Computed values

According to hybrid DFT (HSE06), tetragonal MnNiS2 in P-4m2, #115 has a N(E) within ~0.4 eV of E_F of 0.303 states/eV per atom. According to DFT (LDA), orthorhombic CsKAgF5 in Pmm2, #25 (2 + 2 superlattice) has a N(E) within ~0.4 eV of E_F of 0.442 states/eV per atom. At the DFT (r2SCAN) level, tetragonal Ca2LiCdGa6 in P-4m2, #115 (2 + 2 superlattice) shows a N(E) within ~0.4 eV of E_F of 0.272 states/eV per atom. According to optB86b-vdW, monoclinic TlInSn2Bi2 in Pm, #6 (2 + 2 superlattice) has a N(E) within ~0.4 eV of E_F of 0.519 states/eV per atom.